DFT results

Sn2AgMg2 in I4_1/amd, biaxially strained by +1.5% in the (100) plane | GGA-PBEsol (remark: doubtful) | E(ε) − E(0): 2.975 meV per atom
TiHf3SSe7, two-dimensional structure, under an in-plane biaxial strain of +1% | PET-MAD-S 1.6 (machine-learned potential) | E(ε) − E(0): 2.019 meV per atom | avg. in-plane σ_2D (tension > 0): 0.796 N/m
cuprite (Cu2O), biaxially strained by +1.2% in the (001) plane | AM05 | E(ε) − E(0): 0.449 meV per atom | half-trace of the in-plane stress tensor (compression negative): 0.343 GPa
ordered Hf0.25Ti0.75Si in Pm, +2% (001) biaxial strain, out-of-plane dimension fixed | MACE-MPA-0 (machine-learned potential) | E(ε) − E(0): 13.22 meV per atom | half-trace of the in-plane stress tensor (compression negative): 6.596 GPa
NiCu7 in Fm-3m, +2% biaxial strain in the (001) plane | PET-OMat-S (machine-learned potential) | E(ε) − E(0): 3.379 meV per atom | half-trace of the in-plane stress tensor (compression negative): 2.159 GPa
Al2Ta3Sc3N2 in Amm2, uniaxial strain ∥ [100]: +3% | MACE-MPA-0 (machine-learned potential) | E(ε) − E(0): 6.387 meV per atom | tension-positive uniaxial stress: 4.318 GPa
CdMgPI in P3m1, biaxially strained by -1% in the (0001) plane | PBE+D3(BJ) | E(ε) − E(0): 1.988 meV per atom | half-trace of the in-plane stress tensor (compression negative): -1.067 GPa
NbAlSr2O6 in P4/mmm, biaxially strained by -2% in the (100) plane | GGA-PBEsol | E(ε) − E(0): 12.09 meV per atom | half-trace of the in-plane stress tensor (compression negative): -8.230 GPa
Li2SrTa2O7 in I4/mmm, +2.4% biaxial strain in the (001) plane | SevenNet-l3i5 (machine-learned potential) | E(ε) − E(0): 14.32 meV per atom | half-trace of the in-plane stress tensor (compression negative): 7.622 GPa
Al2LiNaO4 in Pc, biaxially strained by -2% in the (100) plane | MACE-MPA-0 (machine-learned potential) | E(ε) − E(0): 4.799 meV per atom | half-trace of the in-plane stress tensor (compression negative): -3.458 GPa
ordered Ta0.5Nb0.5C in R-3m, +3.6% (0001) biaxial strain, out-of-plane dimension fixed | PET-OMAD-S (machine-learned potential) | E(ε) − E(0): 53.60 meV per atom | half-trace of the in-plane stress tensor (compression negative): 20.43 GPa
ZnMo3Ta3Ge in R3, ε = +2.4% along [0001], all other strain components zero | PET-OMAD-S (machine-learned potential) | E(ε) − E(0): 8.292 meV per atom | tension-positive uniaxial stress: 6.933 GPa
ordered W0.5Mo0.5O3 in Pmm2, ε = +3% along [100], all other strain components zero | PET-OMat-S (machine-learned potential) | E(ε) − E(0): 18.66 meV per atom | tension-positive uniaxial stress: 13.42 GPa
MgNaP in P6_3mc, +2.25% (0001) biaxial strain, out-of-plane dimension fixed | LDA | E(ε) − E(0): 8.921 meV per atom | half-trace of the in-plane stress tensor (compression negative): 2.757 GPa
Al7Co in Pmmm, biaxially strained by +1.5% in the (001) plane | MEAM (force field) | E(ε) − E(0): 3.055 meV per atom | half-trace of the in-plane stress tensor (compression negative): 2.126 GPa
WTe2, two-dimensional structure, uniaxial strain of -1.5% parallel to the shortest primitive vector | Stillinger-Weber (force field) | E(ε) − E(0): 2.207 meV per atom | σ_2D (uniaxial, tensile positive): -1.287 N/m